## cubic Re2Zr4N [Fd-3m]
DFT-r2SCAN results
unscreened Drude plasma frequency ħω_p: 2.30 eV
first (lowest) plasmon energy: 20.17 eV
plasmonic FOM (−Re ε/Im ε) at 633 nm: 0.03
α_s (opaque sample): 39 %
daylight transmission at 10 nm thickness: 16 %
average interband contribution to Im(ε) in the 800–2500 nm range: 48

## Ba2YCr3O7 [Pmmm]
r2SCAN+U results
magnetic moment: 0.00 μB per atom

## monoclinic C8HN4O2Rb [P21/c]
r2SCAN+rVV10 results
H NQCC (absolute value): 0.232 MHz
highest zero-field quadrupole resonance frequency of the H nuclei: 0.181 MHz

## tetragonal Ir5Ta4 [I4/mmm]
DFT-r2SCAN results
mean Bader basin volume V_Bader of Ta: 13.7 Å3
mean Bader basin volume V_Bader of Ir: 17.4 Å3

## monoclinic Cr2MnK2S6 [C2/m]
DFT-r2SCAN results
effective valence band density of states (300 K): 4.3e+20 per cm³
ΔE to next VB (same spin): 0.00 eV
energy separation between the spin-up and spin-down valence-band maxima: 0.11 eV

## cubic IrGdRb2O6 [Fm-3m]
DFT-r2SCAN results
number of electrons in occupied 4p states per Rb atom: 5.9
rubidium 4p band centre (filled states only, Fermi level at zero): -9.29 eV
number of electrons in occupied 5d states per Gd atom: 1.3
gadolinium 5d band centre (filled states only, Fermi level at zero): -3.30 eV
number of electrons in occupied 4f states per Gd atom: 7.1
gadolinium 4f band centre (filled states only, Fermi level at zero): -3.10 eV

## rhombohedral MnSrNa2Br6 [R3]
r2SCAN+U+rVV10 results
E above hull: 48 meV per atom
mass density: 3.71 g/cm^3

## tetragonal SnInHf6 [P4/mmm]
DFT-r2SCAN results
ρλ along the worst axis: 18.6 ×10⁻¹⁶ Ω m²

## Gd2W2O9 [P-1]
DFT-r2SCAN results
NN W–O separation: 1.79 Å
NN Gd–O separation: 2.33 Å

## monoclinic Pd8Fe2As [C2/m]
DFT-r2SCAN results
magnetic moment: 0.76 μB per atom

## tetragonal GaPt5As [P4/mmm]
DFT-HSE06 results
calculated VBM–CBM gap: 0.00 eV

## orthorhombic La5Sb4S [Immm]
r2SCAN+rVV10 results
NN La–S separation: 3.09 Å
NN La–Sb separation: 3.19 Å